DFT results

Crystal  Space group  Case  Theory  Remark  Result
6-atom platinum cluster on the (110) surface of tantalum  -  minimum-energy configuration found, non-reacted with the surface  GGA-PBEsol  the same calculation in r2SCAN+rVV10 missed its lab check; the program warned about an electronic state  average binding energy per atom of the supported cluster, free-atom reference (positive = bound) 7.70 eV
Co(CH3CH(CH2)NC(CH3)NCH(CH3)CH3)(iPr-amd) adsorbed on Co/Si-terminated CoSi(100)  -  iPr-amd: N,N'-diisopropylacetamidinate  rev-vdW-DF2  this method missed its lab check  formation energy taking Co(s), CH4(g), NH3(g) and H2(g) as the reference states 10.97 eV
CH2CH2OH* on CO-precovered Rh(111), 9.9 CO nm⁻²  -  A = 1.01 nm²  rev-vdW-DF2  -  d_min(C–Rh), adsorbate C to surface Rh 2.12 angstrom; d_min(O–Rh), adsorbate O to surface Rh 2.18 angstrom; longest C-H bond length in the adsorbate 1.11 angstrom; intra-adsorbate C–C bond length 1.49 angstrom; C–O bond length in the adsorbate 1.45 angstrom; O–H bond length in the adsorbate 0.99 angstrom
alpha-quartz SiO2  -  Cu_Si, charge +1, spin 2, about C2 symmetry, nucleus: O with 1 Si at 1.69 Å and 1 Cu at 1.98 Å, 1.98 Å from the atom with the most spin, mean of 2 alike  DD-PBE0 on HSE06 geometries  a lower, rearranged state exists  isotropic ¹⁷O hyperfine constant A_iso -20.7 MHz; oxygen-17 anisotropic hyperfine constant b, defined by A∥ = a + 2b -33.4 MHz; eQV_zz/h at the ¹⁷O nucleus -15.0 MHz; N↑ − N↓ in the atom's Voronoi cell 0.951 electrons
SiH2I2 + Al(CH3)3 → SiHI2CH3 + AlH(CH3)2 (gas-phase ligand exchange)  -  -  transition-state theory with Eckart tunneling on ωB97M-V//ωB97X-D3(BJ)  not checked against measurements  log₁₀ of the second-order rate constant (cm³ molecule⁻¹ s⁻¹) in the infinite-pressure limit at 100 °C -25.2; log₁₀ of the second-order rate constant (cm³ molecule⁻¹ s⁻¹) in the infinite-pressure limit at 200 °C -23.2; log₁₀ of the second-order rate constant (cm³ molecule⁻¹ s⁻¹) in the infinite-pressure limit at 300 °C -21.8; log₁₀ of the second-order rate constant (cm³ molecule⁻¹ s⁻¹) in the infinite-pressure limit at 400 °C -20.8
aqueous cleavage of the Si-O bond of Si(CH3)3-OSi(OH)3 (a cluster model of a silylated oxide or low-k film) by OH⁻ with N(CH3)4⁺  -  extra explicit H2O: 3, etchant: 1 mol/L, preassociated, mechanism: associative  PBE0-D3(BJ)/SMD//B3LYP-D4  this method missed its lab check  Gibbs free energy barrier at 25 °C (largest rise from the reactants or any preceding minimum) 92.0 kJ mol⁻¹; log10(k_Eyring/s⁻¹) per bond at 25 °C with 1 mol/L pre-associated etchant -3.3
InGaZnO4 in the amorphous state  -  O atom (bonded to 1 In, 1 Ga and 2 Zn; 3.60 Å from the defect) at interstitial H (charge +1; as a hydroxyl; nearest metals In at 2.4 Å, Zn at 2.5 Å, Zn at 2.6 Å, In at 2.6 Å and Ga at 2.7 Å)  HSE06 on r2SCAN geometries  such values missed their lab check; a learned potential made the glass  ¹⁷O quadrupole coupling C_Q (eQV_zz/h) 3.28 MHz
clean W(110) surface  -  reaction HfI4 → HfI3* + I*, supercell area 1.13 nm², p_gas = 10 Pa  transition-state theory on r2SCAN+rVV10  this method missed its lab check on sticking probabilities; other bonds change too; the product can fall back, so it assumes a further step that takes 1 s  log10 of the net rate per site in s⁻¹ at 150 °C, for this reaction in the absence of competing ones -0.4; log10 of the net rate per site in s⁻¹ at 250 °C, for this reaction in the absence of competing ones -0.3; log10 of the net rate per site in s⁻¹ at 350 °C, for this reaction in the absence of competing ones -0.3; log10 of the net rate per site in s⁻¹ at 450 °C, for this reaction in the absence of competing ones -0.3
conversion of the adsorbates Al(CH3CH(CH2)CH3)3Cl and RuCl(CO)3 into the adsorbates Al(CH3CH(CH2)CH3)2Cl and Ru(CH3CH(CH2)CH3)Cl(CO)3 on RuAl(100) terminated by aluminum  -  -  rev-vdW-DF2  a much lower path may exist  stretched Al-C bond length in the TS geometry (bond breaking) 2.29 angstrom; carbon-ruthenium distance in the activated complex (bond being formed) 2.37 angstrom; magnitude of the imaginary frequency at the transition state in the rigid-slab approximation 293 cm-1; q_ads(TS), net Bader charge -2.57 e; ZPE correction to the forward barrier 0.05 eV
perovskite-phase SrHfO3 with 1 aluminum substituted for hafnium and 1 hydrogen interstitial for every 8 formula units  -  lowest-energy configuration found, zero stress, space group P1, pseudocubic axes a ≤ b ≤ c, single-domain response at 0 K and constant strain  GGA-PBEsol  the same calculation in r2SCAN+rVV10 missed its lab check; the cell is polar, so this may be a frozen ferroelectric's response  minimum eigenvalue of the total (electronic + ionic) dielectric tensor 24.9; middle eigenvalue of the static dielectric tensor 26.9; largest eigenvalue of the static dielectric tensor 45.1
one Ni atom on a free-standing pristine MoTe2 monolayer with the trigonal prismatic 1H structure  -  at the saddle point for penetration through the sheet  r2SCAN+rVV10  -  E_def(sheet) 1.17 eV
fluorinated β-Ga2O3(010) with 11.6×10¹⁴ F/cm²  -  ligand transfer F* + AlCl2(CH3) → Cl* + AlFCl(CH3), which hands Cl to a top Ga atom (originally bonded to 3 F and 2 O), cell area 1.37 nm²  rev-vdW-DF2//r2SCAN+rVV10  not checked against measurements; the surface is metastable, as it has a lower form  E_ads of the reactant prior to reaction (more negative = stronger binding) -2.24 eV; reaction energy from the separated reactants to the separated products -0.64 eV; ΔE from separated reactants to adsorbed products, prior to desorption -2.16 eV; desorption energy of the volatile product 1.51 eV
Y2Si2O7 in the amorphous state  -  reaction Si-O + H2O → Si-OH + H-O of one molecule with one Si-O bond, at a representative 1.66 Å Si–O bond, with the attacked Si coordinated by 4 O, and the leaving O by 1 Si and 2 Y at 99° and 126° to that bond  PBE0-D3(BJ) on r2SCAN+rVV10 geometries  the same calculation in r2SCAN+rVV10 missed its lab check on reaction energies; a learned potential made the glass; other bonds change too; the search is unsure in glasses with a metal  energy change on reaction, starting from the free gas and the gas-free glass (negative when favoured) 0.79 eV
hydroxylated w-ZnO(10-10) with terminal OH, bridging OH and H2O coverages of 3.0, 3.0 and 3.0 nm⁻² respectively  -  band of the rock of OH2 bonded to Zn (mixed with the wag of OH2 bonded to Zn; bend of OH bonded to three Zn; 4 modes per cell), simulation cell of 1.3 nm²  r2SCAN+rVV10  not checked against measurements  per-cell infrared absorption intensity for light polarized normal to the surface 72 km/mol
gas-phase ion-pair formation e⁻ + Mg(OH)(OtBu) → Mg(OH)⁻ + OtBu⁺ (rearranged) + e⁻  -  -  ωB97M-V//ωB97X-D3(BJ)  not checked against measurements  thermochemical threshold Eth(0 K) 8.80 eV
amorphous mixed oxide of indium, gallium and zinc in the atomic proportions 1:3:6  -  Zn atom (bonded to 4 O; 3.25 Å from the defect) at an O vacancy holding one H (charge +1; as H on metal; the missing O was bonded to 1 Ga and 3 Zn; nearest metals Zn at 1.7 Å, Zn at 1.9 Å, Zn at 2.2 Å, Ga at 2.9 Å and Zn at 2.9 Å)  LAK on r2SCAN geometries  such values missed their lab check; a learned potential made the glass  ⁶⁷Zn C_Q 21.3 MHz
the gas-phase dissociation In(hmds)⁺ → In + hmds⁺ (rearranged)  -  hmds: bis(trimethylsilyl)amido  ωB97M-V//ωB97X-D3(BJ)  not checked against measurements  dissociation energy D_0 1.43 eV
rupture of the silicon–silicon bond in a Si(SiH3)(OH)2-SiH3 cluster representing silicon by two molecules of HF in aqueous medium  -  extra explicit H2O: 3, etchant: 1 mol/L, preassociated, mechanism: associative  ωB97M-V/SMD//B3LYP-D4  this method missed its lab check; the change with temperature is unreliable  Gibbs free energy barrier at 80 °C (largest rise from the reactants or any preceding minimum) 85.3 kJ mol⁻¹; log10(k_Eyring/s⁻¹) per bond at 80 °C with 1 mol/L pre-associated etchant 0.2
gaseous YF3⁺  -  doublet, cation of: yttrium trifluoride  ωB97X-D3(BJ)  -  zero-point vibrational energy (ZPVE) 0.130 eV
interstitial H at the metastable form of the coincidence interface of Al-terminated θ-CuAl2(001) with Ta-terminated WC-type TaN(0001)  -  1.08 nm² of interface per solute atom, surface cell ratio 3:15, relative rotation 15°, residual TaN strain 0.1% / -3.7%  RPBE  not checked against measurements; an idealized interface, with no sites tried inside the TaN; the clean interface may be only metastable  interstitial segregation energy from bulk CuAl2 at the lowest-energy segregation site (negative if exothermic) -0.37 eV
gas-phase dissociation Ta(NEt)Br3 → TaBr3 + NEt  -  -  B2GP-PLYP-D3(BJ)//ωB97X-D3(BJ)  not checked against measurements; a ground state's spin is unsure  bond dissociation energy at 0 K 6.69 eV
GaSb  F-43m  substitutional Ca on the Ga sublattice at an anti-phase boundary on (110), q = -1  HSE06 on r2SCAN geometries (VASP)  not checked against measurements; at some site the defect moved away as it relaxed  E_seg at the site nearest the fault plane, negative for binding 0.635 eV; E_seg at the most stable site near the fault, negative for binding -0.068 eV
Mo(CH2CHCH2)Cp(CO)2 adsorbed on Mo(111)  -  -  detailed balance with unit sticking on optB88-vdW//rev-vdW-DF2  the same calculation in rev-vdW-DF2 missed its lab check on binding energies; some starts fell apart, so it may be short-lived  common logarithm of the desorption rate coefficient k_des in s⁻¹ at 200 °C -19.5; common logarithm of the desorption rate coefficient k_des in s⁻¹ at 300 °C -12.5; common logarithm of the desorption rate coefficient k_des in s⁻¹ at 400 °C -7.7
germanium-doped wurtzite AlN (12.5% of the cation sites) with 4.17% compensating cation vacancies  -  σ = 0, single SQS configuration, Al40Ge6N48  r2SCAN+rVV10  this method missed its lab check  k_t² 6.5 %